First-principles data

Formula, Space group, Case, Functional, Vacuum work function [eV]
(310)-oriented Al₁₂Os surface, "Im3̄, No. 204", -, r2SCAN, 4.3
(211)-oriented MoTh₂ surface, "I4/mcm, No. 140", -, r²SCAN+rVV10, 3.4
(101)-oriented NiSiZr surface, "Pnma, No. 62", no spin, r2SCAN, 3.4
Cs4LiSiO4, I-4, (110) surface, PBE, 1.7
(112̄0)-oriented AlB2-type B₂Yb surface, -, -, PBE, 2.8
(110)-oriented L10 NiZn surface, "P4/mmm, No. 123", no spin, PBE, 4.5
(001)-oriented AsGePt surface, "Pbca, No. 61", -, r²SCAN+rVV10, 4.5
(101)-oriented OPt surface, "P4₂/mmc, No. 131", -, r²SCAN+rVV10, 5.6
(101̄0)-oriented HfMg₂Nb₆O₁₁ surface, "P3̄m1, No. 164", -, r2SCAN, 3.5
(001)-oriented Al₅CsGeSr surface, "P4/nmm, No. 129", -, r²SCAN+rVV10, 1.8
Ir2Si, Fm-3m, (110) surface, PBE, 5.0
LuRu2Ge2, I4/mmm, (001) surface, r²SCAN+rVV10, 3.0
CaPtGe, Pnma, (101) surface, r2SCAN, 2.9
TiGeSe, P4/nmm, (001) surface, r2SCAN, 5.1
(001)-oriented Ru₂Si₂Th surface, "I4/mmm, No. 139", another cut, r²SCAN+rVV10, 2.4
(112)-oriented GeScTh surface, "I4/mmm, No. 139", -, r2SCAN, 3.5
(010)-oriented CaNaP₂Pd₂ surface, "Pmc2₁, No. 26", -, r2SCAN, 3.7
(110)-oriented L10 MnNi surface, -, -, PBE, 4.3
(102)-oriented GeIrPt surface, "Pnma, No. 62", -, r2SCAN, 4.9
(101̄)-oriented C₂La₂Te surface, "C2/m, No. 12", -, r²SCAN+rVV10, 2.9
(001)-oriented ThCr2Si2-type Co₂Si₂Sr surface, -, no spin, PBE, 1.7
AgHg, Pmma, (001) surface, r2SCAN, 4.3
(001)-oriented LuSi surface, "I4₁/amd, No. 141", -, PBE, 2.6
HfAlB4, P6/mmm, (0001) surface, r2SCAN, 4.3